formula	space group	system	experiment	functional	calculated band gap E$_{g}$ [eV]
AgAu$_{4}$	Immm, #71	-	-	PBEsol	0.00
InAlGaP$_{2}$As	Cm, #8	-	-	PBE0@PBE	2.44
Al$_{2}$YLaO$_{6}$	R32, #155	-	-	GW (G₀W₀@PBE)	6.90
B3 AlAs	-	-	band gap 2.17 eV (300 K, indirect)	GW (G₀W₀@PBEsol)	1.90
SnCdRh$_{2}$(110) surface	Fm$\bar{3}$m, #225	9.0 Å thick film	-	PBE	0.00
Ga3As2Sb	P3m1	-	-	AM05	0.00
ReHfSi(10$\bar{1}$0) surface	P$\bar{6}$2m, #189	6.0 Å thick film	-	r2SCAN	0.00
ordered ZnSn$_{0.25}$Si$_{0.25}$Ge$_{0.5}$N$_{2}$	P1, #1	-	-	SCAN	2.02